First-principles data

1. HfMn2H2 (I-4): DFT-r2SCAN ΔH_f -0.23 eV per atom
2. LiSr2HgSnBi (P3m1), (10-11) surface: DFT-r2SCAN E_surf 0.66 J/m^2
3. trigonal Ni3Mo8N12 (P312), j: 0.2, double counting: fixed, bands: r2scan, kelvin: 600: r2SCAN+DMFT at 600 K with J = 0.2 eV and a fixed double counting, paramagnetic PM-state E_gap (DMFT) 0.0 eV, largest screened local moment along one axis from paramagnetic DMFT 0.77 Bohr magnetons, max. local √⟨m_z²⟩ (DMFT) 1.72 Bohr magnetons
4. orthorhombic MnO2 (Pbcn): r2SCAN+U ρ 5.28 g/cm^3 [expt.: MnO2 (pyrolusite, P42/mnm): density = 5 g/cm³ (specific gravity)]
5. triclinic LuCoB2O6 (P-1): r2SCAN+U ρ 6.72 g/cm^3
6. rhombohedral Ag12PdAu3Te6Cl2 (R32): r2SCAN+rVV10 bulk modulus B_0 50 GPa
7. hexagonal TaFe2As3 (P63/mmc): r2SCAN+rVV10 ΔH_f -0.23 eV per atom
8. trigonal Li5NiN2 (P-3m1): DFT-PBEsol modulus of rigidity 36 GPa, Young's modulus 90 GPa
9. monoclinic GeP (C2/m), (20-1) surface plane: DFT-r2SCAN E_surf 0.04 J/m^2
10. calcite-type VBO3, start: HSE06: G₀W₀@HSE06 HSE06+G0W0 band gap 3.59 eV, G0W0/HSE06 lowest spin-allowed direct bandgap 3.65 eV, spin splitting of the conduction band edge (HSE06+G0W0) 1.25 eV, VBM exchange splitting ΔE_ex (G₀W₀/HSE06) 2.13 eV
11. hexagonal ZrFeRu2B2 (P-6m2): DFT-r2SCAN ρ 7.98 g/cm^3, energy relative to competing phases 608 meV per atom, cohesion energy 5.86 eV per atom, DOS at the Fermi level 0.48 per eV per atom
12. tetragonal MgGaAt5 (I-4): r2SCAN+rVV10 ρ 6.72 g/cm^3, energy relative to competing phases 29 meV per atom
13. monoclinic ZrV2H (C2): DFT-r2SCAN cell volume per atom 13.3 Å^3/atom
14. tetragonal Th2ZrNbSb2 (P-4m2): DFT-r2SCAN ρ 9.40 g/cm^3, cohesion energy 5.53 eV per atom, DOS at the Fermi level 0.692 per eV per atom
15. tetragonal MgC2 (P42/mnm): r2SCAN+rVV10 bulk modulus B_0 85 GPa
16. CoPd2ZrO6 (Cm): r2SCAN+U maximum magnetic moment on an individual atom 2.63 Bohr magnetons, magnetisation μ_0M 0.00 T, energy advantage of parallel spin alignment over the best alternative arrangement -5 meV per magnetic atom
17. monoclinic AgGaSn2Bi4 (Cm): r2SCAN+rVV10 ΔH_f 0.02 eV per atom
18. triclinic Co3AsP (P1): r2SCAN+rVV10 ρ 7.77 g/cm^3, energy relative to competing phases 173 meV per atom, cohesion energy 4.51 eV per atom, DOS at the Fermi level 0.39 per eV per atom
19. trigonal MnTi2GeO6 (P-31m): r2SCAN+U maximum magnetic moment on an individual atom 4.08 Bohr magnetons, magnetisation μ_0M 0.47 T, energy advantage of parallel spin alignment over the best alternative arrangement 1 meV per magnetic atom
20. tetragonal GeSiS4 (I-4), (100) surface plane: DFT-r2SCAN E_vac − E_VBM 6.31 eV
21. tetragonal Li5Cu14Au4As2Cl3 (P4/mmm): DFT-r2SCAN ΔH_f -0.54 eV per atom
22. CaFe8In4V2O24 (C2): r2SCAN+U bulk modulus B_0 101 GPa
23. monoclinic CoSbO2(PO4) (P2/c): r2SCAN+U+rVV10 calculated direct band gap 2.79 eV
24. monoclinic Na10CaIn8TiS20 (P2): derived from DFT (r2SCAN) r²SCAN bandgap before the G₀W₀ correction 1.66 eV
25. rhombohedral BiPaO4 (R-3m), (11-20) surface plane: DFT-r2SCAN E_surf 0.86 J/m^2
26. orthorhombic Sr2Mg3O5 (Pmmn): DFT-r2SCAN ΔH_f -2.90 eV per atom
27. orthorhombic BiGaO3 (Pmc21): DFT-r2SCAN calculated direct band gap 2.70 eV
28. tetragonal LaYGa2O6 (I41): DFT-r2SCAN ρ 5.90 g/cm^3, energy relative to competing phases 16 meV per atom, cohesion energy 6.06 eV per atom
29. tetragonal RbBa5Nb2Te10 (I422): DFT-r2SCAN cell volume per atom 39.0 Å^3/atom
30. NiFeInO4 (R3m): r2SCAN+U ΔH_f -1.54 eV per atom
31. InAlO3 (Pnma): DFT-HSE06 modulus of elasticity (HSE06) 299 GPa, modulus of rigidity from HSE06 117 GPa, K_0 221 GPa
32. Ga8Si (Imma): DFT-r2SCAN net magnetic moment μ 0.00 Bohr magnetons per atom